Simulation summary

Formula & Case & Functional & Remark & log10 of the net turnover frequency in s⁻¹ at 150 °C, neglecting competing reactions & log10 of the net turnover frequency in s⁻¹ at 250 °C, neglecting competing reactions & log10 of the net turnover frequency in s⁻¹ at 350 °C, neglecting competing reactions & log10 of the net turnover frequency in s⁻¹ at 450 °C, neglecting competing reactions \\
\hline
amorphous SiO$_2$ with a methylated surface, used as a model of SiOCH, having 2.8 Si-CH$_3$ and 1.4 OH per square nanometer & reaction O-H* + Ru(dmpd)2 → O-Ru(dmpd)* + Hdmpd (Ru(dmpd)2 = bis(2,4-dimethylpentadienyl)ruthenium), 1.45 nm² periodic slab, gas held at 10 Pa & transition-state theory on rev-vdW-DF2//r2SCAN+rVV10 & this method missed its lab check on sticking probabilities; one patch of a glass that a learned potential made; the saddle may be that of another motion; the slab may have a lower form & -7.3 & -6.1 & -5.2 & -4.5 \\